Compound & Space group & System & Method & Remark & Energy of solution ΔE_sol (ZPE not included) [eV] & ΔE_sol (with r2SCAN ZPE correction) [eV] \\
\hline
ditantalum nitride & P-31m, no. 162 & O interstitial (O_i), lowest-energy site, O referenced to H2O with H2 as by-product & r2SCAN+rVV10 on rescaled r2SCAN geometries & not checked against measurements & 0.56 & 0.33 \\